## bare noncrystalline HfO2, reaction Ru(tmm)(CO)3 → RuC7H6O3* (in which its C bonds to the surface's O; Ru(tmm)(CO)3 = tricarbonyl(trimethylenemethane)ruthenium), 1.19 nm² cell
r²SCAN+rVV10 results
remark: this method missed its lab check on barriers; one patch of a glass that a learned potential made
transition-state energy referenced to the reactants at infinite separation: -0.92 eV